We ran rSCAN on cubic TlCsCl3 (Fm-3m, cubic) (+1% uniaxial strain along [110]) (remark: doubtful) and found that its directionally averaged hole effective mass (harmonic mean) is 0.610 m_0.